First-principles data

Q: What does DFT (PBE) give for Cu6In3Al2GaO12 (P-31m, No. 162) ((0001) biaxial strain, ε = -1%)?
A: The energy relative to the unstrained cell is 2.247 meV/atom.